According to GGA-PBEsol, hexagonal Sn2Sr [P6/mmm, hexagonal] (remark: doubtful) has an average band velocity magnitude at E_F of 6.900 10⁵ m/s.
According to rSCAN, tetragonal AlTi [P4/nmm, tetragonal] (-1.5% uniaxial strain along [100], other dimensions held) (remark: doubtful) has an average band velocity magnitude at E_F of 2.678 10⁵ m/s.
According to GGA-PBE, NiCuAl2 [R3m] (on the lattice of NiAgAl2) has an average band velocity magnitude at E_F of 4.907 10⁵ m/s, a directionally averaged bare plasma frequency of 5.671 eV, a basal-plane Drude plasma energy ħω_p of 5.482 eV, an intraband plasma energy for polarisation parallel to the c axis of 6.033 eV, an orientation-averaged ρλ product of 10.75 10⁻¹⁶ Ω m² and an in-plane ρλ product of 10.42 10⁻¹⁶ Ω m².
According to GGA-PBE, hexagonal SiGe [P6_3/mmc, hexagonal] has an average band velocity magnitude at E_F of 11.78 10⁵ m/s and an energy per atom referenced to the Pm structure of 320.2 meV per atom.
At the GGA-PBEsol level, B2 AuLi (remark: doubtful) shows an average band velocity magnitude at E_F of 8.709 10⁵ m/s.
According to GGA-PBEsol, hexagonal CuNi [P-6m2, hexagonal] has an average band velocity magnitude at E_F of 3.431 10⁵ m/s.
At the r²SCAN level, tetragonal GaNaSeTe [P4mm, tetragonal] shows an average band velocity magnitude at E_F of 7.689 10⁵ m/s.
At the rev-vdW-DF2 level, rhombohedral PbSiPAs [R3m, rhombohedral] (at 2 GPa) shows an average band velocity magnitude at E_F of 10.23 10⁵ m/s.
According to r²SCAN, InGaNSb [Pmm2] has an average band velocity magnitude at E_F of 7.673 10⁵ m/s.
At the LDA level, orthorhombic NiPdCoMn [Pmmm, orthorhombic] (+1% biaxial strain in the (001) plane, other dimensions held) (remark: doubtful) shows an average band velocity magnitude at E_F of 2.243 10⁵ m/s.
At the GGA-PBE level, rhombohedral MgGePBi [R3m, rhombohedral] (at 2 GPa) shows an average band velocity magnitude at E_F of 8.170 10⁵ m/s.
At the GGA-PBE level, orthorhombic NiPdPtRu [Pmmm, orthorhombic] (+1.5% shear strain between [001] and [010]) (remark: doubtful) shows an average band velocity magnitude at E_F of 3.025 10⁵ m/s.
At the r²SCAN level, tetragonal GaAuO2 [P4mm, tetragonal] shows an average band velocity magnitude at E_F of 2.199 10⁵ m/s.
At the PW91 level, Li3Pd [I4/mmm] (remark: doubtful) shows an average band velocity magnitude at E_F of 6.952 10⁵ m/s.
At the GGA-PBE level, cubic Al3Co [Pm-3m, cubic] (+3% uniaxial strain along [111]) (remark: doubtful) shows an average band velocity magnitude at E_F of 5.406 10⁵ m/s.
According to revTPSS, hexagonal PbMg [P-6m2, hexagonal] (remark: doubtful) has an average band velocity magnitude at E_F of 11.65 10⁵ m/s.
At the GGA-PBEsol level, orthorhombic AlTa [Cmmm, orthorhombic] (remark: doubtful) shows an average band velocity magnitude at E_F of 5.663 10⁵ m/s.
According to GGA-PBEsol, orthorhombic NbTaAsP [Imm2, orthorhombic] (+1.5% biaxial strain in the (001) plane, other dimensions held) has an average band velocity magnitude at E_F of 3.406 10⁵ m/s.
At the GGA-PBE level, CsCl-type TiFe shows an average band velocity magnitude at E_F of 4.207 10⁵ m/s.
At the GGA-PBE level, orthorhombic WTi [Pmmn, orthorhombic] (remark: doubtful) shows an average band velocity magnitude at E_F of 3.045 10⁵ m/s.
According to GGA-PBEsol, CsCl-type AlRu (remark: doubtful) has an average band velocity magnitude at E_F of 5.657 10⁵ m/s.
According to LDA, orthorhombic V2SiGe [Pmmm, orthorhombic] (remark: doubtful) has an average band velocity magnitude at E_F of 4.063 10⁵ m/s.
According to SCAN, B2 AlIr has an average band velocity magnitude at E_F of 4.709 10⁵ m/s.
At the BLYP level, orthorhombic AlCuNb2 [Pmmm, orthorhombic] (+1% biaxial strain in the (001) plane) (remark: doubtful) shows an average band velocity magnitude at E_F of 3.392 10⁵ m/s.